DFT results

r2SCAN, from the optical spectrum run on BaSr2Hf6N9 (P-31m) finished: free-carrier plasma energy = 4.81 eV
r2SCAN, from the optical spectrum run on ZrTaC₂ (R3̄m) finished: free-carrier plasma energy = 6.23 eV
r2SCAN, from the optical spectrum run on MnFeAl₄N₆ (R3m) finished: free-carrier plasma energy = 1.27 eV
r2SCAN, from the optical spectrum run on LiSrO (P4/nmm) finished: free-carrier plasma energy = 2.94 eV
r2SCAN, from the optical spectrum run on Li2PtAl3O6 (P63/mmc) finished: free-carrier plasma energy = 3.04 eV
r2SCAN, from the optical spectrum run on NbSiSb (P4/nmm) finished: free-carrier plasma energy = 2.39 eV
r2SCAN, from the optical spectrum run on Li₇Pb₂ (P3̄m1) finished: free-carrier plasma energy = 3.76 eV
r2SCAN, from the optical spectrum run on RaAu (Cmcm), wavelength: 633, thickness: 10 finished: free-carrier plasma energy = 4.27 eV
r2SCAN, from the optical spectrum run on Ta₃SeS₈ (P2₁/m) finished: free-carrier plasma energy = 2.17 eV
r2SCAN, from the optical spectrum run on ScTaNb4S18 (Pm) finished: free-carrier plasma energy = 1.93 eV
r2SCAN, from the optical spectrum run on Rb₇Na₆Cu₃₀Au₁₄ (P4/mmm), wavelength: 633, thickness: 10 finished: free-carrier plasma energy = 3.91 eV
r2SCAN, from the optical spectrum run on LiPo4Te3 (Pm-3m) finished: free-carrier plasma energy = 9.27 eV